Computed values

formula, space group, system, method, remark, result
inverse spinel magnesium orthostannate, Imma, "O-site vacancy, Wyckoff site 8h, x = 0, y = 0.02, z = 0.24", r²SCAN with HSE06 band edges, further charges may be stable, ε(2+/+) − E_v 2.46 eV; E_c − ε(2+/+) 2.02 eV; ε(+/0) − E_v 2.82 eV; donor ionization energy (+/0) 1.66 eV
CaSnF6, R-3, F-site vacancy, hybrid DFT (HSE06), -, ε(+/0) − E_v 5.55 eV; donor ionization energy (+/0) 2.60 eV; acceptor ionization energy (0/-) 6.13 eV; E_c − ε(0/-) 2.02 eV